Formula & Symmetry & Case & Method & Result \\
\hline
monoclinic C₁₄H₈N₆O₂ & P2₁/c & - & r²SCAN + SOC & valence-band spin splitting 0.00 meV; valence-band spin-splitting coefficient α 0.00 eV Å; energy separation of the spin-split conduction bands 0.00 meV; spin-splitting strength α in the conduction band 0.00 eV Å \\
tetragonal Ag5 Al1 Cl8 & I4̄m2 & - & r²SCAN+rVV10 shifted to the HSE06 gap & index of refraction at 589 nm for light polarized perpendicular to the c-axis 1.82; RI at 589 nm (along c) 1.83 \\
trigonal Cr1 Ni1 Sb2 & P3̄m1 & - & r2SCAN & Ni quadrupolar coupling magnitude 5.39 MHz; highest-frequency Ni NQR line 2.70 MHz; electric field gradient Vzz at Sb 8.55 ×10²¹ V/m²; EFG asymmetry parameter η at the Sb site 0.00; Sb quadrupolar coupling magnitude 112 MHz; highest-frequency Sb NQR line 33.7 MHz \\
tetragonal Cr1 Pd9 Te2 & P4/mmm & - & r2SCAN & g(EF) 0.80 per eV per atom \\
monoclinic C₈H₆Br₂CuN₂ & C2/m & - & r²SCAN+rVV10 & modulus of rigidity (G) 9.6 GPa; E 25.1 GPa; Poisson ratio 0.31; ρ_calc 2.69 g/cm3; B 17.0 GPa; universal elastic anisotropy (AU) 6.9 \\
monoclinic Ga2 N1 Sr6 & P2₁/c & - & r2SCAN & number of interstitial electrons per formula unit 0.42 \\
Ag2CuCoO4 & P2/m & - & r²SCAN+U & B/G ratio 3.39; speed of longitudinal sound waves 5.65 km s⁻¹; sound velocity vT (shear mode) 2.60 km s⁻¹; Debye-averaged speed of sound 2.93 km s⁻¹; θD 389 K; lower limit of lattice thermal conductivity 1.2 W m⁻¹ K⁻¹ \\
Mg8In2Ga3 & Cmmm & - & r2SCAN & nearest-neighbour bond length d(Mg–Ga) 2.84 Å; nearest-neighbour bond length d(Mg–In) 2.88 Å \\
Cs2MnVSe4 & Fddd & - & r²SCAN+rVV10 & atomic volume 33.1 Å³/atom \\
AgBiW2O8 & I-4 & - & r2SCAN & nearest-neighbour bond length d(W–O) 1.79 Å; nearest-neighbour bond length d(Bi–O) 2.45 Å; nearest-neighbour bond length d(Ag–O) 2.52 Å \\
LiPb2BiTe4 & P2/m & - & r²SCAN+rVV10 & electron band mass 0.14 m₀ \\
tetragonal As2 O1 Sr4 & I4/mmm & - & HSE06 & computed bandgap energy 1.83 eV \\
Rh4Pd5Si4 & I4/m & - & r2SCAN & ρλ along the worst axis 18.1 ×10⁻¹⁶ Ω m² \\
orthorhombic Cl1 H3 K4 & Cmmm & - & r²SCAN+rVV10 & mean net atomic charge of K from Bader analysis 0.80 e; mean net atomic charge of H from Bader analysis -0.78 e; mean net atomic charge of Cl from Bader analysis -0.85 e \\
tetragonal Hf4 Ru5 Zr1 & P4/mmm & - & r2SCAN & modulus of rigidity (G) 105 GPa; E 268 GPa; Poisson ratio 0.28; ρ_calc 12.8 g/cm3; B 206 GPa; universal elastic anisotropy (AU) 0.37 \\
orthorhombic Ir1 La3 Sb1 & Pnma & - & r²SCAN+rVV10 & magnetization M 0.09 μB per atom \\
monoclinic Mo1 Ru1 & C2/m & 99Ru Mössbauer effect & r2SCAN & Ru isomer shift relative to Ru metal 0.08 mm/s; ruthenium nuclear quadrupole coupling e²Qq 0.17 mm/s; electric field gradient Vzz at Ru 2.19 ×10²¹ V/m²; EFG asymmetry parameter η at the Ru site 0.88 \\
rhombohedral I6 In1 La1 Na2 & R3 & - & r²SCAN+rVV10 & convex hull distance ΔE_hull 58 meV/atom; cohesive energy of the solid 3.13 eV per atom; ρ_calc 4.25 g/cm3; formation energy with SOC -1.328 eV per atom \\
Bi2Cr3O8 & P63mc & - & r²SCAN+U & modulus of rigidity (G) 30.4 GPa; E 77.5 GPa; Poisson ratio 0.27; ρ_calc 6.51 g/cm3; B 37.4 GPa; universal elastic anisotropy (AU) 4.6 \\
hexagonal Co3 Ge2 In1 & P6/mmm & - & r2SCAN & reflectivity at 450 nm 44 %; reflectivity at 550 nm 50 %; reflectivity at 633 nm 51 %; reflectivity at 650 nm 52 % \\
rhombohedral F3 Ge1 Li1 & R3̄ & - & r²SCAN+rVV10 & mean net atomic charge of Li from Bader analysis 0.92 e; mean net atomic charge of Ge from Bader analysis 1.47 e; mean net atomic charge of F from Bader analysis -0.80 e \\
orthorhombic Co3 Sn2 & Pnma & - & r2SCAN & electronic density of states N(EF) with SO coupling 0.61 per eV per atom \\
monoclinic Ba2 Ga1 Pt2 & C2/c & - & r2SCAN & bare Drude plasma energy 1.94 eV; smallest principal value of unscreened ħω_p 1.53 eV; first (lowest) plasmon energy 10.65 eV; −ε1/ε2 at 633 nm 0.16; absorptance averaged over the solar spectrum in the opaque limit 46 %; visible light transmission (VLT) through a 10 nm film 33 % \\
cubic Ir1 Zn7 & Fm3̄m & 193Ir Mössbauer effect & r2SCAN & Ir isomer shift relative to Ir metal -1.37 mm/s; quadrupole splitting ΔEQ of Ir 0.00 mm/s \\